At the LDA level, TeSe3 [P4/mmm] shows a density of states within about 0.4 eV of the Fermi level of 0.577 states/eV per atom.